Computed values

compound & space group & case & functional & result \\
\hline
(100)-oriented NbRbAsO₅Cl surface & P4/nmm & 10.0 Å thin film & HSE03 & E_vac − E_VBM 8.0 eV \\
Al₅GaInP₇ & R3m & neutral P monovacancy (V_P) (site 5 of 7), 42-site supercell, all Δμ = 0 relative to the elemental phases & MACE-MPA-0 (machine-learned potential) & E_f 3.3 eV \\
(112̄0)-oriented NiRh₃Ru₄ surface & P6̄m2 & 4.0 Å thin film & r²SCAN & net magnetization 0.7 Bohr magnetons per atom \\
Au7Ag2In2 & C2/m & neutral Au vacancy (11-fold site), 33-atom cell & GGA-PBEsol & electronic density of states near the Fermi level (within about 0.4 eV) 0.318 states/eV per atom \\
Pb5STe4 & C2/m & (010) surface, 9.0 Å film & BEEF-vdW & computed minimum vertical band gap 0.959 eV \\
CuY₃O & Cmcm & neutral O monovacancy (V_O), periodic cell with 30 atoms & r²SCAN+rVV10 & electronic density of states near the Fermi level (within about 0.4 eV) 0.797 states/eV per atom \\
β-PbO₂ & P4₂/mnm & substitutional Cu on the Pb site (Cu_Pb), substituted fraction x = 1/8 & HSE06 & computed occupied-unoccupied gap 0.000 eV \\
FrTe & Pbam & - & r²SCAN & computed width of the largest electronic gap close to EF 1.244 eV; computed occupied-unoccupied gap 1.244 eV \\